a learned potential, on a structure that it relaxed and DFT didn't predicts that NiCu2Zn3 (P4/mmm) (partner: MgO(001)) has a work of adhesion to MgO(001) by a learned potential, on a structure that it relaxed and DFT didn't of 1.16 J/m².